r2SCAN with HSE06 band edges predicts that H_i in marrite (AgPbAsS3) has a trap level E_t − E_v (+1/-1) of 1.34 eV and a trap depth E_c − E_t (+1/-1) of 0.74 eV.
HSE06 gives V_Al-Te_As in zinc-blende aluminium arsenide in No. 216 a trap level E_t − E_v (+1/0) of 0.31 eV, a trap depth E_c − E_t (+1/0) of 1.78 eV, a trap level E_t − E_v (0/-1) of 0.74 eV, a trap depth E_c − E_t (0/-1) of 1.35 eV, a trap level E_t − E_v (-1/-2) of 1.07 eV and a trap depth E_c − E_t (-1/-2) of 1.02 eV.
HSE06 predicts that H_i in rubidium chloroplatinate in No. 225 has a trap level E_t − E_v (+1/0) of 1.86 eV, a trap depth E_c − E_t (+1/0) of 1.29 eV, a trap level E_t − E_v (0/-1) of 2.56 eV and a trap depth E_c − E_t (0/-1) of 0.60 eV.
r²SCAN predicts that F_i-N_O in indium gallium zinc oxide in No. 10 (modeled as an ordered alloy) (remark: N_O–F_i(0) can rearrange into a lower defect; the host may rearrange around N_O–F_i(0); N_O–F_i can rearrange into a lower defect) has a trap level E_t − E_v (0/-1) of 1.11 eV.